Compound & Space group & Case & Functional & Remark & Surface energy per unit area [J m⁻²] \\
\hline
(001)-oriented triclinic Ga2Ni3Ba surface & P-1, no. 2 & 13.9 Å film & HSE06 & doubtful: it includes the strain energy of another functional's geometry & 0.74 \\